First-principles data

We ran rev-vdW-DF2 on cod dissociation from adsorbed IrO(cod) on Ir(100) (cod: 1,5-cyclooctadiene) (remark: further bonds break past the saddle) and found that its d(Ir–C) at the transition state for the bond being cleaved is 3.08 Å, its modulus of the imaginary harmonic frequency of the transition structure on a rigid slab is 66 cm^-1, its transition-state net Bader charge of the adsorbate is -0.42 e and its zero-point vibrational energy correction to the forward reaction barrier is -0.12 eV.